amorphous InGaZnO4 (cooled at 3 K/ps), In atom (neighbours O at 2.12, 2.12, 2.16, 2.16, 2.18 and 2.57 Å; nearest metal Ga at 2.86 Å; 4.51 Å from the defect) at an O vacancy (charge +1; the missing O was bonded to 1 In, 1 Ga and 2 Zn; nearest metals Ga at 1.9 Å, Zn at 2.0 Å, Zn at 2.3 Å, In at 2.5 Å and Zn at 3.0 Å); DFT (r2SCAN) (remark: not checked against measurements; a learned potential made the glass; this method's Ga and In couplings were 30 to 70% too small in two measured radicals; the isotropic part lacks core polarization; this form is never the stable one in HSE06); isotropic ¹¹⁵In hyperfine coupling 90.4 MHz; principal ¹¹⁵In hyperfine value (smallest in size) 88.9 MHz; principal ¹¹⁵In hyperfine value (middle in size) 89.2 MHz; principal ¹¹⁵In hyperfine value (largest in size) 93.2 MHz
tetragonal P42/nmc phase of Hf<sub>0.5</sub>Zr<sub>0.5</sub>O<sub>2</sub> with V substituting on 12.5% of the cation sublattice, charge-balanced by vacancies on 3.12% of the cation sites, relaxed lattice parameters and positions (zero stress), one Zr<sub>14</sub>Hf<sub>13</sub>V<sub>4</sub>O<sub>64</sub> SQS, no configurational averaging; r²SCAN+rVV10 (remark: not checked against measurements; the tetragonal cell is distorted, and is tetragonal only on average); Hill bulk modulus 176 GPa; Hill shear modulus 50 GPa
PH<sub>3</sub> on unpassivated RuAl(110), molecularly adsorbed at 1.00 per nm²; r²SCAN+rVV10 (remark: at best metastable, as a reacted form is lower in r2SCAN+rVV10); net Bader charge on the adsorbate 0.09 e; work function change on adsorption -0.47 eV
α-quartz SiO2 in P3221, Ga on Si's site next to interstitial H, charge +1, spin 1/2, about C1 symmetry, nucleus: H with 1 O at 0.98 Å, part of the defect, 3.49 Å from the atom with the most spin; r²SCAN on HSE06 geometries (remark: HSE06, which gave the structure, may spread the hole too far); isotropic ¹H hyperfine coupling a 0.11 MHz; axial ¹H hyperfine coupling b (A∥ = a + 2b) 1.05 MHz; net spin on the atom (in its Voronoi cell) 0.000 electrons
one Al atom on a free-standing pristine WSe<sub>2</sub> monolayer with the trigonal prismatic 1H structure; r²SCAN+rVV10 (remark: not checked against measurements); barrier to pass through the sheet from where it lands 2.29 eV
parallel-stacked bilayer WSe<sub>2</sub> along the AbA BcB → AbA CaC sliding path, in-plane lattice strained +4% along both axes, site letters run upward, cations lowercase and anions uppercase; rev-vdW-DF2 (remark: not checked against measurements; sensitive to the choice of valence shells); interlayer binding energy 21.76 meV/Å²; sliding barrier 19.42 meV per unit cell; sliding barrier per area 1.905 meV/Å²; peak interlayer shear stress 488 MPa
gaseous AlMe(OSiH3)⁻, singlet, anion of: methyl(siloxo)aluminium; ωB97X-D3(BJ); Hirshfeld charge on the Al atom -0.13 e; Hirshfeld charge on the methyl ligand -0.38 e; Hirshfeld charge on the siloxo ligand -0.49 e
rutile TiO<sub>2</sub> with 1 Ti replaced by La and 1 O by F in a supercell of 16 formula units, most stable ordering identified (Cm), optimized at zero stress, undistorted rutile axes labeled so that a ≤ b; r²SCAN+rVV10 (remark: not checked against measurements; the rutile cell is partly reconstructed; the rutile cell can't hold a distortion that may lower it; the cell is polar, so this may be a frozen ferroelectric's response; undoped rutile TiO2 comes out much too soft; includes local shifts around the defects); ionic polarization from formal charges 10.9 μC/cm²